Simulation summary

Task: estimate the PBE0-D3(BJ)//ωB97X-D3(BJ) result for the gas-phase ion-pair formation e⁻ + Ru(CO)4(SMe2) → Ru(CO)4⁻ + Me2S⁺ + e⁻ (remark: not checked against measurements).
Answer: thermochemical threshold energy at 0 K 7.66 eV

Task: estimate the HSE06 at r2SCAN's lattice result for the (Ga_In–H_i) defect complex in cubic indium sesquioxide (q = +1, point group C1).
Answer: bond length H-O (at the defect) 0.979 Å and distance H···O (to the nearest acceptor that the defect's H faces) 1.768 Å